rhombohedral MgGaAlO4 in R3m / r²SCAN+rVV10 / energy of formation: -2.81 eV per atom
TiVS2Te2 in P-6m2, on the lattice of TiMoS2Te2 / LDA / net moment: 0.12 μB per atom
trigonal W2MoGeC4 in P3m1 / r²SCAN / density of states within about 0.2 eV of the Fermi level: 0.490 states/eV per atom
orthorhombic VW in Cmmm / PBEsol / electron-phonon coupling constant λ: 0.382 / electrons' mean free path at 300 K: 9.239 nm
HfV2C2 in R-3m / PET-MAD-S 1.6 (machine-learned potential) / volume: 11.5 Å³ per atom
hcp Cd, under uniaxial strain of -2.25% in the [11-20] direction / PBEsol / density of states within about 0.2 eV of the Fermi level: 0.271 states/eV per atom / Drude plasma energy (mean over directions): 8.034 eV / resistivity times mean free path, ρλ (mean over directions): 11.52 10⁻¹⁶ Ω m² / uniaxial stress, positive in tension: -1.094 GPa
L12 TiRh3, [001] axis strained by +3%, remaining dimensions unchanged / PET-OMAD-S (machine-learned potential) (remark: without LO-TO splitting) / top optical phonon: 207 cm⁻¹
hexagonal Ti in P6/mmm, under uniaxial strain of -0.75% in the [0001] direction / optB88-vdW / calculated band gap: 0.00 eV [measured: unstrained Ti (hexagonal): band gap 0 eV (a metal, no gap)]